Simulation summary

r²SCAN+rVV10 run on NbW3SSe7 (space group Pm), neutral W vacancy (site 3 of 3), 24-atom cell, from the pure elements finished: energy of formation = 4.61 eV
r²SCAN-L run on Ta4CoSi (space group P4/mcc), neutral Si vacancy, 24-atom cell, from the pure elements (remark: doubtful: it includes the strain energy of another functional's geometry) finished: energy of formation = 3.33 eV
MACE-MPA-0 (machine-learned potential) run on Ca2HfTaN4 (space group #10), neutral V_Ca (site 2 of 2), vs. pure elements, 32 atoms/cell finished: energy of formation = 1.93 eV
HSE run on Y2PtSi (space group #38), neutral V_Pt, vs. pure elements, 24 atoms/cell (remark: doubtful: it includes the strain energy of another functional's geometry) finished: energy of formation = 2.84 eV
HSE run on CsGaP (space group #71), neutral V_Cs, vs. pure elements, 30 atoms/cell (remark: doubtful: it includes the strain energy of another functional's geometry) finished: energy of formation = 1.79 eV
PET-OMat-S (machine-learned potential) run on CeCoSi (space group P4/nmm), neutral Co-on-Si antisite, 24-atom cell, from the pure elements finished: energy of formation = 1.69 eV
HSE run on InAl3P2Sb2 (space group #35), neutral Sb_In, vs. pure elements, 32 atoms/cell finished: energy of formation = 1.71 eV
r²SCAN run on CsAgBr2Cl (space group #139), neutral Br_Cl, vs. pure elements, 30 atoms/cell finished: energy of formation = 0.21 eV
r²SCAN run on Rb2PdPtO4 (space group #6), neutral V_Pt, vs. pure elements, 32 atoms/cell finished: energy of formation = 3.72 eV
MACE-MPA-0 (machine-learned potential) run on Mg2ZrPt3 (space group #123), neutral V_Pt (next to 4 Mg, 4 Pt and 4 Zr), vs. pure elements, 24 atoms/cell finished: energy of formation = 2.20 eV
r²SCAN run on Mg3Zn4S7 (space group #8), neutral F_i, vs. pure elements, 42 atoms/cell finished: energy of formation = -2.18 eV
r²SCAN+D3(BJ) run on In5Ga2P3Sb4 (space group #8), neutral V_Ga (site 2 of 2), vs. pure elements, 42 atoms/cell (remark: doubtful) finished: energy of formation = 1.78 eV
HSE run on In2Ga2Al3As7 (space group #8), neutral V_As (site 2 of 7), vs. pure elements, 56 atoms/cell (remark: doubtful: it includes the strain energy of another functional's geometry) finished: energy of formation = 2.46 eV
r²SCAN run on Ni3CuAl4 (space group #229), neutral V_Al, vs. pure elements, 32 atoms/cell finished: energy of formation = 2.37 eV
r²SCAN run on WTiSn2S8 (space group #12), neutral S_Sn, vs. pure elements, 24 atoms/cell (remark: doubtful: the cell's symmetry or starting geometry may have kept it from a lower structure) finished: energy of formation = 2.65 eV
r²SCAN run on Ba2CN2I2 (space group C2/m), neutral Ba vacancy, 28-atom cell, from the pure elements finished: energy of formation = 7.44 eV